C15 HfMo2, r2SCAN structure by LAK + Boltzmann transport with a constant mean free path (remark: not checked against measurements) → transverse orbital magnetoresistance Δρ/ρ (averaged over three axes, with field times mean free path at 100 T nm) 0.51 %, transverse orbital magnetoresistance Δρ/ρ (averaged over three axes, with field times mean free path at 1000 T nm) 24 %, longitudinal orbital magnetoresistance Δρ/ρ (averaged over three axes, with field times mean free path at 100 T nm) 0.099 %, longitudinal orbital magnetoresistance Δρ/ρ (averaged over three axes, with field times mean free path at 1000 T nm) 3.4 %
hexagonal NaPt3B in P6/mmm, r2SCAN structure by PBEsol + Boltzmann transport with a constant mean free path (remark: not checked against measurements) → transverse orbital magnetoresistance Δρ/ρ (averaged over three axes, with field times mean free path at 100 T nm) 1.5 %, transverse orbital magnetoresistance Δρ/ρ (averaged over three axes, with field times mean free path at 1000 T nm) 43 %, longitudinal orbital magnetoresistance Δρ/ρ (averaged over three axes, with field times mean free path at 100 T nm) 0.36 %, longitudinal orbital magnetoresistance Δρ/ρ (averaged over three axes, with field times mean free path at 1000 T nm) 5.5 %
trigonal La2PI2 in P-3m1, r2SCAN structure by PBEsol + Boltzmann transport with a constant mean free path (remark: not checked against measurements; without dispersion, so weakly bound layers or chains may lie too far apart) → transverse orbital magnetoresistance Δρ/ρ (averaged over three axes, with field times mean free path at 100 T nm) 0.52 %, transverse orbital magnetoresistance Δρ/ρ (averaged over three axes, with field times mean free path at 1000 T nm) 34 %, longitudinal orbital magnetoresistance Δρ/ρ (averaged over three axes, with field times mean free path at 100 T nm) 0.22 %, longitudinal orbital magnetoresistance Δρ/ρ (averaged over three axes, with field times mean free path at 1000 T nm) 14 %
cubic YCd3 in Fm-3m, r2SCAN structure by r2SCAN + SOC + Boltzmann transport with a constant mean free path (remark: not checked against measurements) → transverse orbital magnetoresistance Δρ/ρ (averaged over three axes, with field times mean free path at 100 T nm) 0.33 %, transverse orbital magnetoresistance Δρ/ρ (averaged over three axes, with field times mean free path at 1000 T nm) 12 %, longitudinal orbital magnetoresistance Δρ/ρ (averaged over three axes, with field times mean free path at 100 T nm) 0.37 %, longitudinal orbital magnetoresistance Δρ/ρ (averaged over three axes, with field times mean free path at 1000 T nm) 12 %
alpha-MoSi2, r2SCAN structure by r2SCAN + SOC + Boltzmann transport with a constant mean free path (remark: not checked against measurements) → transverse orbital magnetoresistance Δρ/ρ (averaged over three axes, with field times mean free path at 100 T nm) 0.48 %, transverse orbital magnetoresistance Δρ/ρ (averaged over three axes, with field times mean free path at 1000 T nm) 29 %, longitudinal orbital magnetoresistance Δρ/ρ (averaged over three axes, with field times mean free path at 100 T nm) 0.011 %, longitudinal orbital magnetoresistance Δρ/ρ (averaged over three axes, with field times mean free path at 1000 T nm) 0.41 %
fluorite-type PtIn2, r2SCAN structure by r2SCAN + SOC + Boltzmann transport with a constant mean free path (remark: not checked against measurements) → transverse orbital magnetoresistance Δρ/ρ (averaged over three axes, with field times mean free path at 100 T nm) 0.30 %, transverse orbital magnetoresistance Δρ/ρ (averaged over three axes, with field times mean free path at 1000 T nm) 15 %, longitudinal orbital magnetoresistance Δρ/ρ (averaged over three axes, with field times mean free path at 100 T nm) 0.18 %, longitudinal orbital magnetoresistance Δρ/ρ (averaged over three axes, with field times mean free path at 1000 T nm) 10 %
YOsB2 in Pnma, r2SCAN structure, axes b < a < c by r2SCAN + Boltzmann transport with a constant mean free path (remark: not checked against measurements) → transverse orbital magnetoresistance Δρ/ρ (averaged over three axes, with field times mean free path at 100 T nm) 2.3 %, transverse orbital magnetoresistance Δρ/ρ (averaged over three axes, with field times mean free path at 1000 T nm) 67 %, longitudinal orbital magnetoresistance Δρ/ρ (averaged over three axes, with field times mean free path at 100 T nm) 1.2 %, longitudinal orbital magnetoresistance Δρ/ρ (averaged over three axes, with field times mean free path at 1000 T nm) 19 %
hexagonal BaIr2In9 in P6/mmm, r2SCAN structure by r2SCAN + SOC + Boltzmann transport with a constant mean free path (remark: not checked against measurements) → transverse orbital magnetoresistance Δρ/ρ (averaged over three axes, with field times mean free path at 100 T nm) 1.2 %, transverse orbital magnetoresistance Δρ/ρ (averaged over three axes, with field times mean free path at 1000 T nm) 37 %, longitudinal orbital magnetoresistance Δρ/ρ (averaged over three axes, with field times mean free path at 100 T nm) 0.46 %, longitudinal orbital magnetoresistance Δρ/ρ (averaged over three axes, with field times mean free path at 1000 T nm) 15 %